{"formula": "Ge (Fd-3m) with S on 3.12% of the Ge sites (1.4×10²¹ cm⁻³)", "case": "periodic array of neutral dopants, at the undoped r2SCAN lattice, no spin-orbit coupling, conduction band edge taken at L", "xc": "LAK on r2SCAN geometries", "remark": "not checked against measurements; its carriers are neither clearly free nor bound", "energy of the Γ valley above the CBM (undoped) [eV]": 0.032, "energy of the Δ valley (0.81 of the way from Γ to X) above the conduction band minimum in the undoped host [eV]": 0.301}